Computed values

| Formula | Symmetry | Functional | Result |
|---|---|---|---|
| Ag6Se2S | P42/mnm | DFT (r2SCAN) | mean net atomic charge of Ag from Bader analysis 0.31 e; mean net atomic charge of Se from Bader analysis -0.55 e; mean net atomic charge of S from Bader analysis -0.73 e |
| C12H9Cl3N2Sn | P-1 | r2SCAN+rVV10 | mean net atomic charge of N from Bader analysis -0.56 e; mean net atomic charge of H from Bader analysis 0.08 e; mean net atomic charge of Sn from Bader analysis 1.98 e; mean net atomic charge of C from Bader analysis 0.02 e; mean net atomic charge of Cl from Bader analysis -0.59 e |